Calculated properties

- Si, defect pair of Te on a lattice site and Sn on a lattice site, charge +1, spin 1/2, about C3v symmetry, nucleus: Si with 3 Si at 2.33 to 2.34 Å and 1 Te at 2.63 Å, with the most spin, mean of 3 alike: PBEsol on HSE06 geometries (remark: probably depends on the cell's size; the isotropic part lacks core polarization) isotropic hyperfine interaction with the ²⁹Si nucleus -8.20 MHz, ²⁹Si anisotropic HFCC A_aniso (A∥ = A_iso + 2A_aniso) -8.20 MHz
- 4H-SiC in P63mc, As on Si's site next to B on C's site, 4H polytype, charge +1, spin 1/2, on the quasi-cubic site of C and the quasi-cubic site of Si, about C1 symmetry, nucleus: Si with 4 C at 1.88 to 1.90 Å, 4.75 Å from the atom with the most spin: r2SCAN on HSE06 geometries (remark: probably depends on the cell's size; rough, as it's sensitive to the k-mesh; the isotropic part lacks core polarization) isotropic hyperfine interaction with the ²⁹Si nucleus 7.72 MHz, ²⁹Si anisotropic HFCC A_aniso (A∥ = A_iso + 2A_aniso) -2.76 MHz
- β-N₄Si₃ in #176, defect pair of a Si-on-N antisite defect and a Si-on-N antisite defect, charge -1, spin 1/2, on the N site with 3 Si at a mean 1.73 Å and the N site with 3 Si at a mean 1.73 Å, about C1 symmetry, nucleus: Si with 3 N at 1.75 to 1.81 Å and 1 Si at 2.17 Å, with the most spin: PBEsol on HSE06 geometries (remark: this charge is never the stable one; the isotropic part lacks core polarization) isotropic hyperfine interaction with the ²⁹Si nucleus -93.0 MHz, ²⁹Si anisotropic HFCC A_aniso (A∥ = A_iso + 2A_aniso) -16.5 MHz
- α-quartz SiO2 in P3221, Sn on Si's site next to interstitial Cu, charge 0, spin 1/2, about C1 symmetry, nucleus: Si with 4 O at 1.59 to 1.62 Å, 3.21 Å from the atom with the most spin: DFT-HSE06 (remark: this charge is never the stable one; the isotropic part lacks core polarization) isotropic hyperfine interaction with the ²⁹Si nucleus -3.54 MHz, ²⁹Si anisotropic HFCC A_aniso (A∥ = A_iso + 2A_aniso) -1.26 MHz